near-interface Si dangling bond with one Ge and two Si back-bonds at SiO$_2$-covered Si$_{0.5}$Ge$_{0.5}$(001) strained to Si, 0.8 Å into the Si0.5Ge0.5 from interface 2, total charge 0, reaction: Si-H + HF → Si-F + H2 | r²SCAN+rVV10 (remark: one path at one site in one model; not checked against measurements) | transition-state energy relative to the isolated neutral passivated site and gas-phase HF 1.21 eV | energy of the final state with respect to the neutral passivated site alone and a free HF molecule -0.52 eV | reaction energy referenced to isolated reactants, with the products fully separated -0.99 eV
As dangling bond with mixed Al/Ga/In back bonds (one of each) near the As-terminated In$_{0.5}$Ga$_{0.5}$As(001)/Al$_2$O$_3$ interface, 1.1 Å into the In0.5Ga0.5As from interface 1, the upper As-terminated (001) face of In0.5Ga0.5As against Al2O3, total charge 0, reaction: among the atoms of As-H + HF, a step that breaks As-H, Al-O and F-H and forms As-As, O-Al, O-Al, Al-O, Al-O and H-H | r²SCAN+rVV10 (remark: one path at one site in one model; a more direct path may be much lower; an end point may not be fully relaxed; may include a change elsewhere in the stack; not checked against measurements) | transition-state energy relative to the isolated neutral passivated site and gas-phase HF 0.05 eV